Calculated properties

* bare Cu2O (111) substrate, Cl atom (bonded to Cu of the surface) of the adsorbed product of the step HfCl4 → HfCl3* + Cl*, surface coverage 0.81 nm⁻²: r2SCAN+rVV10 (remark: another termination may be more stable; the surface is metastable, as it has a lower form; the product may have lower forms) Cl–Cu bond length to the surface 2.07 Å, perpendicular height above the outermost heavy atom of the adsorbate-free substrate 1.3 Å